Computed values

Task: estimate the r²SCAN result for Nb2V5MnSiB4 (space group P4/mcc, #124).
Answer: incompressibility 242 GPa

In the lab, CaTe (rocksalt, Fm-3m) shows a bulk modulus of 41.8 GPa.
Q: What does r²SCAN give for CaTe (space group P63/mmc, #194)?
A: The incompressibility is 40 GPa.

Task: estimate the r²SCAN result for LiMg2CoFeS5 (space group C2).
Answer: magnetic moment per atom 0.20 μB per atom

Q: What does r2SCAN+rVV10 give for ordered NiSe0.5S0.5 (space group P-6m2, #187)?
A: The V/N is 14.9 Å³ per atom.